DFT results

- BaNiZnF6 (P312): LDA+U net magnetic moment 0.22 μB per atom
- monoclinic ordered In0.5Ga0.5As (Cm), ε_biax = +1.5% in the (001) plane: SG4 energy relative to the unstrained cell 3.451 meV/atom, mean in-plane stress, positive in tension 1.475 GPa
- orthorhombic MgPtPdGe (Pmmm): r2SCAN lattice constant a 3.472 Å, lattice constant b 4.143 Å, lattice constant c 4.232 Å, density 10.87 g/cm³, mean distance to the nearest neighbour 2.703 Å
- tetragonal Cu4Sn (I4/m), ε_biax = -1.6% in the (001) plane: HSE06 volume 13.8 Å³ per atom